Computed values

rev-vdW-DF2 predicts that *CH3CH(CH2)CH3 → *CH3C(CH2)CH3 + *H on the Al/Ru-terminated RuAl(110) facet has a C-H distance in the transition state (breaking bond) of 1.53 Å, a magnitude of the transition state's imaginary frequency (rigid slab) of 720 cm-1, a net Bader charge on the adsorbate in the transition state of -0.40 e and a zero-point correction to the forward barrier of -0.10 eV.
BEEF-vdW on rev-vdW-DF2 geometries predicts that an ordered monolayer of the carboxylic acid C5H10O2 (R-COOH → RCOO* + ½ H2, R = butyl) on Pt(111) (clean surface) (coverage 4.28 molecules nm⁻², 2 per surface cell) (remark: not checked against measurements) has a reaction energy per molecule (from the uncoated surface and the gas, negative if favourable) of -0.21 eV and a work function of the uncoated surface of 5.92 eV.
DD-r2SCAN predicts that copper incorporated on the tin sublattice in tetragonal rutile SnO2 (μ_tot(q = +1) = 4 μB, μ_tot(q = 0) = 3 μB, q = 0 in a metastable atomic configuration) (remark: the spin is unsure; such values missed their lab check) has a relaxation energy (charge +1, from the geometry of charge 0) of 1.13 eV, a Huang Rhys factor (charge +1, from the geometry of charge 0) of 36, an effective phonon energy (charge +1, along the +1/0 configuration coordinate) of 26 meV, a relaxation energy (charge 0, from the geometry of charge +1) of 1.15 eV, a Huang Rhys factor (charge 0, from the geometry of charge +1) of 33 and an effective phonon energy (charge 0, along the +1/0 configuration coordinate) of 30 meV.
HSE06 ΔSCF on r2SCAN+rVV10 geometries gives an N atom (bonded to 2 C, and to Al of the surface) of intact adsorbed pyridine on OH-terminated α-Al2O3(1-102) with terminal and bridging OH densities of 4.1 and 4.1 nm⁻², respectively (surface coverage 0.82 nm⁻²) a core-level N 1s binding energy (from the vacuum level of the adsorbate-free surface, calibrated to one measured line) of 404.71 eV.